| Crystal | Space group | System | Method | Result |
|---|---|---|---|---|
| rhombohedral Li₅MgIn₂ | R-3m, rhombohedral | spin-orbit: if heavy | r²SCAN | minimum over directions of the phonon-limited resistivity ρ at room temperature (r2SCAN, with SOC correction if any) 10.55 μΩ cm; maximum-to-minimum directional resistivity ratio from r2SCAN with any spin-orbit coupling correction 1.15; r2SCAN Ziman electron-phonon resistivity at 77 K, SOC-corrected where applicable 1.75 μΩ cm; (1/ρ)(dρ/dT) of the phonon-limited resistivity at room temperature in r2SCAN with any SOC correction 0.375 % per K; Drude transport lifetime τtr at room temperature 10.5 fs; Drude plasma frequency calculated with r2SCAN 6.49 eV |
| monoclinic Ag₂ZnGeS₄ | Pc, monoclinic | temperature: 300 | r²SCAN | κL along the highest-κ direction at room temperature (r2SCAN, BTE) 0.70 W/m-K; direction-averaged phonon thermal conductivity of the isotopically pure crystal at room temperature from the Boltzmann transport equation with r2SCAN 0.65 W/m-K; four-phonon scattering rate of heat-carrying phonons normalized to their total rate at room temperature (Boltzmann equation, r2SCAN functional) 23.0 %; phonon mean-free-path at a normalised accumulated thermal conductivity of 0.5 at room temperature (Peierls–Boltzmann equation, r²SCAN) 20.1 nm; κph,a (300 K, r2SCAN BTE) 0.67 W/m-K; κL along b at room temperature (r2SCAN, phonon BTE) 0.58 W/m-K |